cubic Y2O3, Bi substituting for Y, Y site surrounded by 6 O atoms averaging 2.28 Å away, m_tot(q = -1) = 1 μB, m_tot(q = -2) = 0 μB, q = -1 not in its ground-state configuration | DFT-r2SCAN (remark: one charge is never the lowest (negative U); the host also self-traps holes; such barriers missed their lab check, and real ones can be far lower) | Marcus barrier for valence-band hole capture by the -2 charge state 1.57 eV
adsorbate-free Ti(0001) surface, ordered monolayer of the amine C18H39N (R-NH2 → RNH2*, R = octadecyl), 4.49 molecules/nm², 1 per cell | rev-vdW-DF2 (remark: not checked against measurements; r2SCAN+rVV10's magnetism here may be an artefact) | work function of the unfunctionalized surface 4.59 eV
TiSi2 (Fddd), self-supporting film (orientation (111), thickness 3.1 nm), a < b < c, 50 atomic layers thick, both surfaces Si-terminated, cut 0.28 Å above the next Si plane, T = 300 K, transport along [1-10] | DFT-r2SCAN (remark: not checked against measurements; partly reconstructed from the ideal cut) | ballistic conductance per unit width 18.1 G₀/nm | G_ballistic/A 0.452 ×10¹⁵ S/m² | ratio of ballistic conductance per cross-sectional area to that of the bulk 0.727 | conductivity relative to bulk at the same constant relaxation time 0.445
bare Ni(111), ordered monolayer of the amine C18H39N (R-NH2 → RNH2*, R = octadecyl) | optB88-vdW on rev-vdW-DF2 geometries (remark: not checked against measurements; a small difference, which magnifies errors) | differential reaction energy per molecule from 3.85 to 4.81 molecules/nm² (negative = favorable) -3.0 eV | differential reaction energy per molecule from 4.81 to 5.50 molecules/nm² (negative = favorable) -2.6 eV
the reaction SiH3CH3* → CH3* + SiH3* on Si-terminated IrSi(011) (axes b < a < c) precovered with 5.1 F per nm², 1.57 nm² cell | r2SCAN+rVV10//rev-vdW-DF2 (remark: the same calculation in rev-vdW-DF2 missed its lab check on clean surfaces' barriers; it may split as it lands; the barrier may be too high, as the path starts above the reactants' lowest state; the surface itself rearranges; the layer rearranges into a higher form than its reference, and a lower one may exist) | intrinsic activation energy of the surface step, from the adsorbed reactant 3.25 eV
P42/nmc-phase Hf0.5Zr0.5O2 whose cation sites are 3.12% Sr and whose O sites are 1.56% vacant, the vacancies compensating the dopant, in-plane lattice fixed to the polar phase's (111) plane at +3% biaxial strain, most stable orientation of this phase, one Zr16Hf15SrO63 special quasirandom structure | HSE06 on r2SCAN+rVV10 geometries (remark: the same calculation in r2SCAN+rVV10 missed its lab check; the tetragonal cell is distorted, and is tetragonal only on average) | energy relative to the polar o-phase (Pca2_1) film -2.7 meV per formula unit
ScF3 (100) facet at its site of sixfold coordination, reaction Sc(py)* + pyridine(g) → Sc(py)2* (py = pyridine) at a top Sc atom (originally bonded to 6 F), simulation cell with a 1.62 nm² cross-section parallel to the surface | RPBE//r2SCAN+rVV10 (remark: not checked against measurements; a state may be metastable) | reaction energy of the ligand's uptake 0.11 eV
4H-SiC, O substituting for C neighboring N substituting for C, hk configuration on the C sublattice, M = 1 μB (q = 0) and 0 μB (q = -1), metastable geometry in the 0 charge state | DFT-r2SCAN (remark: one charge is never the lowest (negative U); it has rearranged away from the named sites) | configuration coordinate displacement ΔQ for the 0/-1 transition 4.40 amu^½ Å | maximum ionic displacement between the 0 and -1 charge states 0.89 Å
Si on C's site near the interface of nitrided SiO2 on the polar faces of 4H-SiC, 0.7 Å into the 4H-SiC from interface 1, the Si face, (0001), of 4H-SiC against nitrided SiO2, at a site bonded to 4 Si | HISS (remark: one site in one model; includes a wider rearrangement of the stack; its rebonding leaves an atom further out short of a bond; the same calculation in HSE06 missed its lab check) | spacing of the (q/q−1) and (q+1/q) charge transition levels, U_eff = ε(q/q−1) − ε(q+1/q), at q = +2 0.44 eV
protolytic elimination of HN(CH3)2 from SiH3N(CH3)2 + CH3CH(CH3)OH to form SiH3OCH(CH3)2 in the gas phase | ωB97M-V//ωB97X-D3(BJ) (remark: this method missed its lab check on activation energies) | activation enthalpy ΔH‡ at 298 K for the singlet pathway from isolated reactants 50.8 kJ mol⁻¹
O-covered Ir(111) (0.25 ML, fcc sites, 2×2), Cl atom (in Cl4Mo; bonded to Mo) of reacted MoCl5 (split into Cl4Mo (on Ir and O) and Cl (on Ir)), surface concentration Γ = 0.98 nm⁻² | PBEsol ΔSCF on r2SCAN+rVV10 geometries (remark: not checked against measurements; other products may be lower) | ΔBE(Cl 2p3/2) vs. Cl bonded to H in HCl(g) (adsorbate-free surface work function Φ added) -4.14 eV
(-111)-oriented monoclinic HfO2 after surface hydroxylation (2.3 × 10¹⁴ terminal and 2.3 × 10¹⁴ bridging OH groups/cm²), O atom (bonded to C, and to Hf of the surface) of intact adsorbed COS, surface concentration Γ = 0.76 nm⁻² | r2SCAN ΔSCF on r2SCAN+rVV10 geometries (remark: not checked against measurements; at best metastable, as a reacted form is lower) | chemical shift ΔE_b of the oxygen 1s binding energy relative to oxygen bonded to carbon in COS vapour -3.43 eV | initial-state contribution to the O 1s core-level shift relative to O bonded to C in gas-phase COS -1.56 eV | electronic relaxation part of the oxygen 1s XPS shift, referenced to O attached to C in COS vapour -1.87 eV
AlCl2* → AlCl* + Cl* on Al/Ru-terminated RuAl(110) | RPBE//rev-vdW-DF2 | intrinsic activation energy of the surface step, from the adsorbed reactant 0.17 eV
amorphous In-Zn-O with In:Zn = 1:1, O atom (bonded to 3 In and 1 Zn; 3.65 Å from the defect) at an O vacancy holding one H (charge +1; as H on metal; the missing O was bonded to 1 In and 3 Zn; nearest metals Zn at 2.0 Å, In at 2.2 Å, Zn at 2.3 Å, In at 3.0 Å and Zn at 3.1 Å) | DFT-r2SCAN (remark: not checked against measurements; a learned potential made the glass; includes a lasting rearrangement of the glass; without the cell's charged background, about 0.2 eV higher per unit of positive charge; with the core hole its sign may differ) | initial-state contribution to the O 1s binding energy shift from the average over O atoms in the defect-free film -0.19 eV | O 1s BE shift (initial state only, same atom, defective minus pristine) -0.05 eV
isolated He atom on free-standing pristine single-layer 1H-MoTe2 | rev-vdW-DF2 on r2SCAN+rVV10 geometries (remark: r2SCAN+rVV10 missed its lab check on the few such cases measured) | energy of the physisorbed state relative to the separated adsorbate and surface -0.020 eV | ΔE (in-pore well, vs. free gas) 3.39 eV
VN (P-6m2), Ta diffusion by exchange with a vacancy, on the V sublattice, in a pair with one V vacancy | DFT-r2SCAN (remark: not checked against measurements) | solute–vacancy binding energy (positive = attractive) 0.62 eV
the reaction Co(iPr-amd)2* → Co(CH3CH(CH3)NC(CH2)NCH(CH3)CH3)(iPr-amd)* + H* on Co/Si-terminated CoSi2(110), iPr-amd: N,N'-diisopropylacetamidinate | rev-vdW-DF2 (remark: this method missed its lab check; the barrier may be far too high, as the path may not begin at the reactant's lowest pose) | intrinsic activation energy of the surface step, from the adsorbed reactant 0.56 eV | transition-state level on the energy profile, with the gas-phase reactant as zero -2.19 eV
O2 dissociation (O2* → 2 O*) on Ru(0001) with 5.9 preadsorbed CH3 per nm², 1.02 nm² of surface per periodic cell | harmonic transition-state theory on RPBE//rev-vdW-DF2 (remark: an adsorbed state may be short-lived) | log10 of the forward rate constant in s⁻¹ at 200 °C 12.5 | log10 of the forward rate constant in s⁻¹ at 300 °C 12.6 | log10 of the forward rate constant in s⁻¹ at 400 °C 12.6
amorphous InGaZnO_x (In/Ga/Zn molar ratio 1/3/6), O atom (bonded to 4 Zn; 3.12 Å from the defect) at two interstitial H from a split H2 (charge 0; as one H on metal and a hydroxyl; the metals nearest to either H are Zn at 1.7 Å, Zn at 1.8 Å, Ga at 2.3 Å, Zn at 2.5 Å and In at 2.7 Å) | DFT-r2SCAN (remark: such values missed their lab check; a learned potential made the glass) | oxygen-17 quadrupolar coupling C_Q 1.77 MHz | quadrupolar asymmetry 0.63
beta-Ga2O3, O interstitial neighboring Ti substituting for Ga, charge 0, spin 1/2, on the Ga site with 6 O at a mean 2.00 Å, about C1 symmetry, nucleus: Ti with 7 O at 1.92 to 2.22 Å, part of the defect, 1.93 Å from the atom with the most spin | PBEsol on HSE06 geometries (remark: this charge is never the stable one) | site spin magnetisation (Voronoi-cell integration) -0.013 electrons
(Y, P)-codoped t-Hf0.5Zr0.5O2 (P42/nmc) with dopants on 6.25% and 6.25% of cation sites, respectively, zero external stress, random alloy modelled by one Hf14Zr14Y2P2O64 SQS | r2SCAN+rVV10 (remark: not checked against measurements; the tetragonal cell is distorted, and is tetragonal only on average) | bulk modulus (Voigt–Reuss–Hill average) 197 GPa | shear modulus (Voigt–Reuss–Hill average) 40 GPa
a-HfO2 between two W(110) contacts (6.2 extra O/nm²), added Al atom (bonded to 1 O at 1.82 Å and 7 W at 2.65 to 3.05 Å; in the electrode's outer plane) at Al on W's site (in the electrode's outer plane) in a stack | LAK ΔSCF on r2SCAN geometries (remark: atoms' shifts narrowly missed their lab check; one small model of the interface; the stack has a lower, rebuilt form; the oxide's binding energies are probably too high) | Al 2p XPS peak position in binding energy (E_F = 0, calibrated to one measured peak) 72.78 eV
antipolar orthorhombic (Pbca) ZrO2 with Sr on 3.12% of the cation sites and Nb on 6.25% of the cation sites, stress-free, one quasi-random Zr29Nb2SrO64 cell | r2SCAN+rVV10 | mean Bader net atomic charge on niobium 2.88 e | mean Bader net atomic charge on zirconium 2.69 e | mean Bader net atomic charge on strontium 1.59 e | mean Bader net atomic charge on oxygen -1.33 e
bare Co(0001) slab, C atom (bonded to H, 2 C and Mo; C-C 1.40 to 1.42 Å, C-Mo 2.35 Å; one of 6 alike) of intact adsorbed Mo(C6H6)2, surface concentration Γ = 1.19 nm⁻² | r2SCAN+rVV10 (remark: partly dissociated, with a bond stretched by over 18%) | carbon–hydrogen bond length 1.08 Å | z coordinate relative to the highest non-hydrogen atom of the slab without adsorbate 3.2 Å